Computed values

## cadmium selenide (0001)/tungsten interface
r2SCAN with HSE06 band edges results
remark: this method failed a lab check: a barrier's change between two contacts on one III–V crystal; this method failed a lab check: a barrier's change between two nitrides or other such compounds on Si or Ge
electron barrier: -0.602 eV
hole barrier: 2.02 eV

## fcc cobalt(111)/cubic calcium telluride (100) interface
r2SCAN+rVV10 results
remark: this method failed a lab check: work of separation
work of separation: 1.35 J/m²

## cubic indium antimonide (110)/titanium dioxide (110) [P42/mnm] heterojunction
r2SCAN+rVV10 with HSE06 band edges results
valence offset (film less substrate): 2.98 eV
conduction offset (film less substrate): -0.310 eV

## fcc platinum(100)/monoclinic arsenic trisulfide (010) interface
r2SCAN+rVV10 results
shortest distance across: 2.22 Å
interface dipole: 0.768 eV

## fcc rhodium(110)/hexagonal boron nitride (0001) interface
r2SCAN+rVV10 results
shortest distance across: 2.29 Å
interface dipole: 0.949 eV

## germanium/In0.375Ga0.625As0.875P0.125, strained to GaAs (110)
HSE06 + spin-orbit coupling results
hole barrier from the first layer into the second: 0.433 eV
calculated first layer's gap: 0.711 eV
calculated second layer's gap: 1.00 eV

## Sc5Zr3N8 (space group #166)
r²SCAN results
bulk modulus: 231 GPa

## tetragonal copper gallium diselenide (101)/trigonal Ho2O2Se(0001) heterojunction, coincidence cell 2
r2SCAN+rVV10 with HSE06 band edges results
remark: 4f levels left out
valence offset (film less substrate): 0.126 eV
conduction offset (film less substrate): -1.47 eV

## trigonal neodymium oxysulfide (0001)/cubic gallium arsenide (111)A heterojunction, coincidence cell 2
r2SCAN+rVV10 with HSE06 band edges results
remark: 4f levels left out
valence offset (film less substrate): -2.21 eV
conduction offset (film less substrate): 0.377 eV

## P63/mmc CuAlO2(10-10) on Fd-3m Si(110)
r2SCAN+rVV10 with HSE06 band edges results
valence offset (film less substrate): -1.33 eV
conduction offset (film less substrate): 1.06 eV

## hexagonal cadmium sulfide (0001)A/rhombohedral Sb2Te2Se(0001) interface
r2SCAN+rVV10 results
work of separation: 0.367 J/m²
shortest distance across: 3.18 Å
interface dipole: 0.599 eV

## zinc-blende zinc telluride (110)/orthorhombic barium cerate (001) interface
r2SCAN+rVV10 results
work of separation: 1.09 J/m²
shortest distance across: 1.93 Å
interface dipole: 1.59 eV